crystal; space group; system; method; remark; result
Cr2GaC; No. 166; -; r2SCAN; -; "electronic density of states near the Fermi level (within about 0.2 eV) 0.888 states/eV per atom; average Fermi velocity 1.733 10⁵ m/s; spin polarization around the Fermi energy 57.32 %; maximum atom-resolved spin moment 1.918 μB"
Nb5CrMn4(110) surface; No. 123; 8.6 Å thick film; r²SCAN+rVV10; -; "electronic density of states near the Fermi level (within about 0.2 eV) 0.587 states/eV per atom; spin polarization around the Fermi energy -36.29 %; maximum atom-resolved spin moment 3.157 μB"
Ni6SnTeSe(100) surface; No. 107; 7.4 Å thick film; HSE06; -; electronic density of states near the Fermi level (within about 0.2 eV) 0.442 states/eV per atom
HfAuIn; No. 187; -; PBEsol; -; "electronic density of states near the Fermi level (within about 0.2 eV) 0.553 states/eV per atom; average Fermi velocity 4.933 10⁵ m/s; shear modulus (VRH average) 55.88 GPa; Hill-averaged Young's modulus 147.0 GPa; single-crystal elastic constant C11 228.8 GPa; single-crystal elastic constant C12 122.3 GPa"
Hf5In3; -; (110) slab, slab thickness ca. 11 Å, Miller indices {100} referred to the underlying cubic lattice; HSE06; -; electronic density of states near the Fermi level (within about 0.2 eV) 0.716 states/eV per atom
ordered Sn0.25Ge0.75; No. 148; -; LDA; -; electronic density of states near the Fermi level (within about 0.2 eV) 0.224 states/eV per atom
Hf2BN(001) surface; No. 63; 9.5 Å thick film; r²SCAN+SOC; -; electronic density of states near the Fermi level (within about 0.2 eV) 0.440 states/eV per atom
Ti3Au4; No. 139; -; HSEsol; -; "electronic density of states near the Fermi level (within about 0.2 eV) 0.333 states/eV per atom; spin polarization around the Fermi energy 0.35 %; maximum atom-resolved spin moment 0.637 μB"
Ru2Ir3Zn(110) surface; No. 123; 7.6 Å thick film; LDA; -; electronic density of states near the Fermi level (within about 0.2 eV) 1.177 states/eV per atom
Sc4Pt2CuZn; -; (11-20) slab, ~9 Å thick ({110} of the parent cubic lattice), outermost Cu replaced by Au; HSE12s; -; electronic density of states near the Fermi level (within about 0.2 eV) 0.599 states/eV per atom
Ta2Nb(10-10) surface; No. 164; 4.0 Å thick film; LDA (VWN); -; electronic density of states near the Fermi level (within about 0.2 eV) 1.694 states/eV per atom
Ag3Zn3Al(0001) surface; No. 176; 6.7 Å thick film; PBEsol; doubtful; electronic density of states near the Fermi level (within about 0.2 eV) 0.347 states/eV per atom